* InAg₆Mg [Amm2]: DFT (r2SCAN) quadrupole coupling size (In) 13.0 MHz, highest NQR line (In) 2.15 MHz
* Y5Ge3S [P63/mcm]: DFT (r2SCAN) quadrupole coupling size (S) 1.90 MHz, highest NQR line (S) 0.950 MHz
* InSr₂Ba₈ [P1̄]: DFT (r2SCAN) quadrupole coupling size (In) 26.1 MHz, highest NQR line (In) 4.30 MHz
* BiCaF₅ [C2/c]: DFT (r2SCAN) quadrupole coupling size (Bi) 257 MHz, highest NQR line (Bi) 42.2 MHz
* Sn₄InMg [P2₁/c]: DFT (r2SCAN) quadrupole coupling size (In) 122 MHz, highest NQR line (In) 20.2 MHz
* Ga₃Rh₂NiZr₃ [P6̄2m]: DFT (r2SCAN) quadrupole coupling size (Ga) 14.8 MHz, highest NQR line (Ga) 8.06 MHz
* CoNiRhPt [I-4m2]: DFT (r2SCAN) quadrupole coupling size (Ni) 3.32 MHz, highest NQR line (Ni) 1.66 MHz, field gradient Vzz (Rh) 2.68 ×10²¹ V/m², field gradient's asymmetry (Rh) 0.00
* BaNa₂H₄ [Cmcm]: r2SCAN+rVV10 quadrupole coupling size (Ba) 13.3 MHz, highest NQR line (Ba) 6.68 MHz
* Ag₃Na₂KCl₆ [C2/m]: r2SCAN+rVV10 quadrupole coupling size (Na) 0.239 MHz, highest NQR line (Na) 0.123 MHz
* CoMnNb [Imma]: DFT (r2SCAN) quadrupole coupling size (Mn) 14.0 MHz, highest NQR line (Mn) 3.96 MHz, field gradient Vzz (Co) 1.03 ×10²¹ V/m², field gradient's asymmetry (Co) 0.34, quadrupole coupling size (Co) 10.5 MHz, highest NQR line (Co) 2.22 MHz
* IrNi₂Cr [P4/mmm]: DFT (r2SCAN) quadrupole coupling size (Ni) 6.24 MHz, highest NQR line (Ni) 3.18 MHz
* InCo₂Sc₈ [C2/m]: DFT (r2SCAN) quadrupole coupling size (In) 68.2 MHz, highest NQR line (In) 11.3 MHz
* C₁₁H₈Cl₂N₂OS [P1̄]: r2SCAN+rVV10 quadrupole coupling size (S) 28.1 MHz, highest NQR line (S) 14.7 MHz
* BiGaIn₂ [P4/mmm]: r2SCAN+rVV10 quadrupole coupling size (Ga) 1.69 MHz, highest NQR line (Ga) 0.843 MHz, field gradient Vzz (Bi) -23.6 ×10²¹ V/m², field gradient's asymmetry (Bi) 0.00, quadrupole coupling size (Bi) 241 MHz, highest NQR line (Bi) 40.2 MHz
* GaPt₃B [P2₁/m]: DFT (r2SCAN) quadrupole coupling size (B) 0.731 MHz, highest NQR line (B) 0.376 MHz
* Cs2NaFe(CN)6 [P21/c]: DFT (r2SCAN) quadrupole coupling size (Na) 0.554 MHz, highest NQR line (Na) 0.306 MHz, field gradient Vzz (Fe) 12.0 ×10²¹ V/m², field gradient's asymmetry (Fe) 0.08